compound & space group & system & method & remark & surface energy [J/m2] \\
\hline
NaNiO2 & P21/c & (010) surface, 7.5 Å film & r²SCAN+rVV10 & doubtful: it includes the strain energy of another functional's geometry & 1.39 \\